Calculations on the gas-phase abstraction Co(acac)2 + O → Co(CH3C(O)CHC(CH2)O)(acac) + OH (acac: acetylacetonate) with PBE0-D3(BJ)//ωB97X-D3(BJ) (remark: the same calculation in ωB97M-V missed its lab check on activation energies) yield an activation enthalpy ΔH‡ at 298 K (quartet pathway, relative to isolated reactants) of -16.2 kJ mol⁻¹.
Calculations on a Si atom (in Cl3Si; bonded to 3 Cl, and to Si of the surface) of the adsorbed product of the step SiCl3* → SiCl2* + Cl* (earlier: Si2Cl6 dissociates at its bond to SiCl3; SiCl3 = trichlorosilyl) on pristine (0001) facet of β-phase Si3N4 (surface coverage 0.67 nm⁻²) with r2SCAN on r2SCAN+rVV10 geometries (remark: the surface is metastable, as it has a lower form; the product may have lower forms) yield a net Bader charge of the silicon atom in the ground state of 2.12 e, a Si Bader charge (core-hole state, incl. hole charge) of 1.34 e and an adsorbate Bader electron gain in the core-hole state (overstates charge transfer) of 0.75.
With ωB97M-V/SMD//B3LYP-D4, we obtain for Si–N bond cleavage by F⁻ in the silicon nitride cluster model SiF3-N(SiH3)2 in aqueous solution (microsolvated with 1 extra explicit H₂O, c(etchant) = 1 mol L⁻¹, associative mechanism, an alternative to the lowest path found) (remark: this method missed its lab check; rough, as a constrained structure stands in for a saddle; with so few waters the barrier may be far off; ωB97M-V's Si-N barriers are far below those from measured etch rates) a Gibbs free energy of activation ΔG‡ at 25 °C for the greatest climb from the reactants or any previously reached minimum of 70.9 kJ mol⁻¹.
Calculations on a regular As-As bond near the Al2O3/As-terminated GaAs(001) interface (1.5 Å into the GaAs from interface 2, the lower As-terminated (001) face of GaAs against Al2O3, total charge 0, reaction: among the atoms of As-As + H2, a step that breaks As-As, As-H, As-H, O-Al and Al-H and forms As-H, As-H and As-H) with hybrid DFT (HSE06) (remark: one path at one site in one model; a more direct path may be much lower; an end point may not be fully relaxed; more than one step, with one saddle converged; r2SCAN's zero-point terms may not suit the hybrids; not checked against measurements) yield an ETS relative to neutral site + H2(g) of 1.09 eV.
Calculations on the band of the Al-O stretch of O bonded to three Al and Hf (mixed with the motion of the slab's own bonds; antisymmetric Al-O stretch of O bonded to two Al and Hf; one mode per cell) at the reacting site before the step HfCl3* → HfCl2* + Cl* (earlier: HfCl4 dissociates at its bond to Cl) on bare α-Al2O3(0001) (1.4 nm² cell) with rev-vdW-DF2 (remark: other bonds also changed, which the equation doesn't show) yield an average length of the stretching bonds of 1.855 Å.
Calculations on FeAl(211) surface (Pm-3m) (16.2 Å slab, relaxed in a 1×1 cell, cleaved through a shared atomic plane, Al-terminated face (opposite face Fe-terminated), Al atom 2.33 Å below the topmost atom) with DFT (r2SCAN) (remark: a lower, probably false magnetic state was set aside) yield a z − z_bulk (z along the outward surface normal) of -0.07 Å, a lateral atomic relaxation from the bulk-truncated position of 0.11 Å, a Bader effective charge Q of 1.84 e and a minimum Al-Fe distance of 2.362 Å.
With r2SCAN+rVV10, we obtain for polar orthorhombic (Pca21) Hf0.5Zr0.5O2 with Sr on 6.25% of the cation sites and Nb on 12.5% of the cation sites (stress-free, one quasi-random Hf13Zr13Nb4Sr2O64 cell) an effective coordination number (ECN) of Sr of 6.9, a mean Sr bond length of 2.395 Å, an effective coordination number (ECN) of O of 3.2 and a mean O bond length of 2.123 Å.
Calculations on solid Al2(C8H15N2)2(Et)4 (C8H15N2 has SMILES CCC(C)N=C1CCC[N-]1) (crystal of discrete molecules packed in P21/c, 2 f.u. in the primitive cell) with rev-vdW-DF2 (remark: this method missed its lab check on differences between like compounds; melting and decomposition are ignored; this method overstates metal-organics' vapor pressures, on average over tenfold; this functional's sublimation energies depend on the pseudopotentials) yield a decadic logarithm of the saturation pressure p_sat in Pa at 25 °C of -4.9, a decadic logarithm of the saturation pressure p_sat in Pa at 100 °C of -0.1, a decadic logarithm of the saturation pressure p_sat in Pa at 150 °C of 2.1, a decadic logarithm of the saturation pressure p_sat in Pa at 200 °C of 3.8 and a temperature giving 1 Torr saturation vapor pressure over the solid of 424 K.
Calculations on SiH3SiH2SiH2 adsorbed on Ru/Si-terminated CsCl-type RuSi(110) precovered with 3.1 PF3 per nm² (supercell area of 0.97 nm²) with r2SCAN+rVV10//rev-vdW-DF2 (remark: the same calculation in rev-vdW-DF2 missed its lab check on clean surfaces; an adsorbate has partly split) yield a formation energy ΔEf with respect to gaseous SiH4 and H2 of -2.51 eV and an E_ads − E_ads(clean surface), positive if weaker of 1.04 eV.
Calculations on SiH3Cl* scission to SiH2Cl* + H* over Ni-terminated δ-phase Ni2Si (100) (lattice axes b < a < c) carrying 2.9 preadsorbed PF3 per nm² (supercell area of 1.05 nm²) with harmonic transition-state theory on rev-vdW-DF2 (remark: this method missed its lab check on clean surfaces' barriers; the layer rearranges into a higher form than its reference, and a lower one may exist) yield a lg(k_rev/s⁻¹) at 300 °C, site-normalised, unit coverages of 9.9.
With transition-state theory on r2SCAN+rVV10, we obtain for the reaction GeH3* → GeH* + H2(g) (elimination from an adsorbed fragment; the group's H leaves with one of its own H atoms) at two bonded surface atoms (Ge-GeH3 and Ge-H) on Ge(110) with H termination away from the reaction site (1.36 nm² supercell) (remark: not checked against measurements; a higher saddle may lie on the way; a lower path may exist; the surface rearranged as it relaxed) a log10 of the rate constant in s⁻¹ at 300 °C of -1.1, a log10 of the rate constant in s⁻¹ at 400 °C of 1.0 and a log10 of the rate constant in s⁻¹ at 500 °C of 2.6.
With rev-vdW-DF2//r2SCAN+rVV10, we obtain for the ligand transfer F* + Zn(acac)2 → acac* + ZnF(acac), which hands acac to a top Zn atom (originally bonded to 4 F and 1 O) on (10-10) surface of fluorinated wurtzite-type ZnO, 11.9 F atoms/nm² (1.34 nm² supercell) (remark: r2SCAN+rVV10 missed its lab check on barriers; a higher saddle may lie on the way; a lower path may exist; a more strongly bound state lies off this path; the saddle may be that of another motion; the surface is metastable, as it has a lower form) an effective barrier including desorption, defined as the largest rise from any state to a later state of 1.46 eV.